First-principles data

We ran harmonic transition-state theory on rev-vdW-DF2 on the reaction RhCp(CO)2* → RhCp(CO)* + CO* on Rh(211) (remark: this method missed its lab check on barriers; an adsorbate's ring lies on the surface, and has nearly left its metal; the path may not begin at the reactant's pose; it probably has a faster way to split) and found that its log10 of the reverse rate constant in s⁻¹ at 300 °C, per site at unit coverages is 9.1.